DFT results

ScBi2SeS3Cl in Cm, -0.75% biaxial strain in the (001) plane by PET-OMat-S+D3(BJ) (machine-learned potential) (remark: doubtful: it relaxed to a cell whose proportions differ from the given one's by over 8%) → volume 22.8 Å³/atom